Q: What does r²SCAN on r²SCAN+rVV10 geometries give for a surface Ga atom (bonded to H and 3 N; 0.1 Å above the adsorbate-free surface's top heavy atom) beside reacted GeH4 (split into GeH3 (on N) and H (on Ga)) on GaN(101̄0) (clean surface) (adsorbate coverage of 1.01 per nm²) (remark: other products may be lower)?
A: The ground-state Bader charge of Ga is 1.46 e and the final-state partial charge on Ga from Bader analysis, including the charge of the core hole is 1.78 e.